{"compound": "YAg5 intermetallic", "space_group": "F-43m", "method": "r2SCAN", "bulk modulus [GPa]": 94}
{"compound": "MoGa4 intermetallic", "space_group": "Im-3m", "method": "r2SCAN", "Bader partial charge averaged over Mo sites [e]": -0.09, "Bader partial charge averaged over Ga sites [e]": 0.02}
{"compound": "La4AgO7 (lanthanum silver oxide)", "space_group": "C2/m", "method": "r2SCAN", "ΔHf [eV/atom]": -3.12}
{"compound": "IrPdZn6", "space_group": "Pmm2", "method": "r2SCAN", "Vzz at the Pd nucleus [×10²¹ V/m²]": 2.50, "asymmetry parameter η of the Pd EFG tensor": 0.87, "modulus of the palladium nuclear quadrupole coupling e²Qq/h [MHz]": 39.9, "highest nuclear quadrupole resonance frequency of palladium [MHz]": 10.8}
{"compound": "Ni2PdTe4 (nickel palladium telluride)", "space_group": "Fd-3m", "method": "r2SCAN", "shear modulus of elasticity [GPa]": 23.9, "Young's modulus [GPa]": 65.3, "Poisson ratio": 0.37, "ρ [g cm⁻³]": 7.58, "inverse volume compressibility [GPa]": 81.3, "A^U": 0.10}
{"compound": "CsCe2AgSe4 (cesium cerium silver selenide)", "space_group": "Cmcm", "method": "r2SCAN+rVV10", "average Bader volume of Cs [Å³]": 35.8, "average Bader volume of Ag [Å³]": 21.3, "average Bader volume of Ce [Å³]": 21.8, "average Bader volume of Se [Å³]": 35.8}
{"compound": "HoCo2Si2 (holmium cobalt silicide)", "space_group": "I4/mmm", "method": "r2SCAN", "shear modulus of elasticity [GPa]": 110, "Young's modulus [GPa]": 270, "Poisson ratio": 0.22, "ρ [g cm⁻³]": 7.90, "inverse volume compressibility [GPa]": 162, "A^U": 0.18}
{"compound": "La6Ge2SeS3", "space_group": "C2/m", "method": "r2SCAN+rVV10", "stiffness matrix element C44 [GPa]": 72.3, "stiffness matrix element C55 [GPa]": 33.3, "stiffness matrix element C66 [GPa]": 31.4, "stiffness matrix element C15 [GPa]": 20.6, "stiffness matrix element C25 [GPa]": -9.4, "stiffness matrix element C35 [GPa]": -6.8}
{"compound": "TbErO2(O2)", "space_group": "Cm", "method": "r2SCAN", "first-neighbor distance r(O–O) [Å]": 1.48, "NN Er–O separation [Å]": 2.22, "NN Tb–O separation [Å]": 2.24}
{"compound": "FrTlCl2", "space_group": "R-3m", "method": "r2SCAN+rVV10", "ΔE(VB1–VB2) [eV]": 0.90}
{"compound": "Rb2UOS3", "space_group": "Immm", "method": "r2SCAN+rVV10", "Bader partial charge averaged over Rb sites [e]": 0.82, "Bader partial charge averaged over U sites [e]": 2.46, "Bader partial charge averaged over O sites [e]": -1.08, "Bader partial charge averaged over S sites [e]": -1.00}
{"compound": "CaScSn6 intermetallic", "space_group": "P4/mmm", "method": "r2SCAN", "partial DOS of Ca 3d states at EF per eV and Ca atom": 0.19, "partial DOS of Sc 3d states at EF per eV and Sc atom": 0.74, "partial DOS of Sn 5s states at EF per eV and Sn atom": 0.064, "partial DOS of Sn 5p states at EF per eV and Sn atom": 0.29}
{"compound": "C14H12O2", "space_group": "P-1", "method": "r2SCAN+rVV10", "electron density-of-states effective mass [mₑ]": 4.8, "effective DOS Nc (T = 300 K) [per cm³]": 2.6e+20, "energy distance from the lowest conduction band to the next [eV]": 0.02, "hole effective mass mh* [mₑ]": 8.2, "m*_DOS,h [mₑ]": 6.9, "effective density of states in the valence band at room temperature [per cm³]": 4.6e+20}
{"compound": "Mg6AuGa2 intermetallic", "space_group": "Immm", "method": "r2SCAN", "NN Mg–Au separation [Å]": 2.77, "NN Mg–Ga separation [Å]": 2.79}
{"compound": "Na2MgHfO4", "space_group": "P2/m", "method": "r2SCAN shifted to the HSE06 gap", "index of refraction at 589 nm for light polarized 38° from the c-axis": 1.75, "b-axis refractive index at 589 nm": 1.82, "refractive index at 589 nm in a direction 20° from the a axis": 1.84}
{"compound": "Cu3CrS4 (copper chromium sulfide)", "space_group": "I-42m", "method": "r2SCAN", "volume [Å^3/atom]": 17.6}
{"compound": "RuZn2", "space_group": "I41/amd", "method": "r2SCAN", "density of states at the Fermi energy [per eV per atom]": 0.36}
{"compound": "V4WCr5", "space_group": "P4/mmm", "method": "r2SCAN", "V 3d electron count per atom (filled states)": 3.9, "occupied V 3d band center relative to the Fermi level [eV]": -1.56, "W 5d electron count per atom (filled states)": 4.9, "occupied W 5d band center relative to the Fermi level [eV]": -2.82, "Cr 3d electron count per atom (filled states)": 5.2, "occupied Cr 3d band center relative to the Fermi level [eV]": -1.67}
{"compound": "GaSe2", "space_group": "P1", "method": "r2SCAN+rVV10", "Bader partial charge averaged over Ga sites [e]": 1.07, "Bader partial charge averaged over Se sites [e]": -0.54}
{"compound": "ordered Ba0.5Sr0.5InGe", "space_group": "P-3m1", "method": "r2SCAN", "Vzz at the Ge nucleus [×10²¹ V/m²]": 0.09, "asymmetry parameter η of the Ge EFG tensor": 0.00, "modulus of the germanium nuclear quadrupole coupling e²Qq/h [MHz]": 0.448, "highest nuclear quadrupole resonance frequency of germanium [MHz]": 0.075}
{"compound": "BaAg6Sn2 intermetallic", "space_group": "P4/mmm", "method": "r2SCAN", "average Bader volume of Ba [Å³]": 28.2, "average Bader volume of Ag [Å³]": 20.2, "average Bader volume of Sn [Å³]": 28.2}
{"compound": "Ba2Pd3Ag", "space_group": "R-3m", "method": "r2SCAN", "average interband dielectric loss factor ε″ over the 800–2500 nm band": 21}
{"compound": "Cs3Ca2CuCl9 (cesium calcium copper chloride)", "space_group": "C2/m", "method": "r2SCAN+rVV10", "E_above_hull [meV/atom]": 27, "cohesive energy (E_coh) [eV/atom]": 3.77, "ρ [g cm⁻³]": 3.36}
{"compound": "La2PtO4", "space_group": "I4/mmm", "method": "r2SCAN", "unscreened Drude ħω_p [eV]": 1.80, "minimum unscreened ħω_p over polarizations [eV]": 0.02, "lowest volume plasmon energy Ep [eV]": 0.87, "interband threshold energy Eib [eV]": 1.83, "above-plasmon transparency window width [eV]": 0.96, "solar absorptance αs (opaque) [%]": 81}